Calculated properties

Rb2Pu(PO4)2 in P-3 was studied in r2SCAN+U, where its calculated Eg^dir equals 2.03 eV and its calculated band gap with SOC equals 2.04 eV.
Within hybrid DFT (HSE06), K₃LiPu₂S₆ in C2/m is found to have a calculated electronic band gap of 1.6 eV.
YSc₃O in P2₁/c was studied in DFT (r2SCAN), where its G-modulus equals 43.2 GPa, its Young's modulus equals 107 GPa, its Poisson's ratio equals 0.24, its volumetric mass density equals 3.85 g/cc, its bulk modulus B equals 67.7 GPa and its universal anisotropy index A^U equals 0.19.
Within r2SCAN+rVV10, CuMnTe₄ in P2/m is found to have a 5p orbital population per Te atom (occupied states) of 4.3 and a mean energy of the filled tellurium 5p states measured from the Fermi level of -3.20 eV.
Within DFT (r2SCAN), Rb2YTe3O12 in R-3m is found to have a DOS at EF of 0.33 per eV per atom.
MoFeGa in P6̄2m was studied in DFT (r2SCAN), where its 4d orbital population per Mo atom (occupied states) equals 5.4, its mean energy of the filled molybdenum 4d states measured from the Fermi level equals -2.63 eV, its 3d orbital population per Fe atom (occupied states) equals 6.7, its mean energy of the filled iron 3d states measured from the Fermi level equals -2.61 eV, its 4s orbital population per Ga atom (occupied states) equals 1.1 and its mean energy of the filled gallium 4s states measured from the Fermi level equals -7.64 eV.
Mg₂Zr₂GaAl in P6̄m2 was studied in DFT (r2SCAN), where its 3p orbital population per Al atom (occupied states) equals 2.9 and its mean energy of the filled aluminum 3p states measured from the Fermi level equals -2.21 eV.
Within r2SCAN+U, CoMnWO₆ in P3̄1c is found to have a mean atomic volume of 11 Å3/atom.
Within DFT (r2SCAN), TaNb₁₄Ru in P4/mmm is found to have a 400–700 nm absorption cross section per volume of a sphere in water in the small-particle limit of 12 μm²/μm³ and a 700–1350 nm absorption cross section per volume of a sphere in water in the small-particle limit of 4.2 μm²/μm³.
Mn₆ZnGe₆ in P6/mmm was studied in DFT (r2SCAN), where its total magnetic moment per atom equals 1.1 μ_B/atom.
SnSbS₂Cl in P2₁/m was studied in hybrid DFT (HSE06), where its calculated Eg^dir equals 1.72 eV, its calculated band gap with SOC equals 1.57 eV and its calculated minimum direct band gap with spin-orbit coupling equals 1.69 eV.
Within r2SCAN+rVV10, C20H24CdCl2N8 in P-1 is found to have a dNN(N–H) of 1.01 Å, a dNN(C–H) of 1.08 Å, a dNN(C–N) of 1.33 Å, a dNN(H–Cl) of 2.30 Å and a dNN(Cd–N) of 2.37 Å.
Rb3Sc(AsO4)2 in P-3m1 was studied in DFT (r2SCAN), where its in-plane (ab) electron effective mass equals 0.54 m_0 and its effective mass of electrons along the crystallographic c axis equals 1.2 m_0.
Within DFT (r2SCAN), NaScB₂O₅ in P2₁/c is found to have a G-modulus of 42.5 GPa, a Young's modulus of 106 GPa, a Poisson's ratio of 0.25, a volumetric mass density of 2.86 g/cc, a bulk modulus B of 67.8 GPa and a universal anisotropy index A^U of 1.1.
Within r2SCAN+rVV10, K2ScCrSe4 in P2/m is found to have an a-axis hole effective mass of 0.44 m_0, a hole eff. mass (b direction) of 0.59 m_0 and an effective hole mass along the ab-plane normal of 3.9 m_0.
VMoPt₂ in P4/mmm was studied in DFT (r2SCAN), where its imaginary part of the interband dielectric function at 3 eV equals 25 and its imaginary part of the interband dielectric function at 5 eV equals 9.9.